Mn6 O1 (No. 162); CHGNet 0.3.0 (machine-learned potential) (remark: doubtful: it relaxed to a cell whose proportions differ from the given one's by over 8%); bulk modulus 212 GPa
InGaAlP3 (P3m1); PBEsol; bulk modulus 78 GPa
PZT 50/50 (No. 38); MACE-MPA-0 (machine-learned potential) (remark: doubtful: it relaxed to a cell whose proportions differ from the given one's by over 8%); bulk modulus 65 GPa; vs observed: PbZr0.5Ti0.5O3 (alloy): bulk modulus 76 GPa (ceramic, sample possibly porous)
Ru3 W1 (No. 221); BLYP; bulk modulus 273 GPa
C4 In4 Th1 (No. 87); r2SCAN; bulk modulus 126 GPa
Ca1 Mg1 O3 Zn1 (No. 156); MACE-MPA-0 (machine-learned potential); bulk modulus 91 GPa
MnFePt6 (P4/mmm); PET-OMat-S (machine-learned potential); bulk modulus 194 GPa
Al4Se3S (P3m1), on the lattice of Ga4Se3S; PET-MAD-S 1.6+D3(BJ) (machine-learned potential); bulk modulus 36 GPa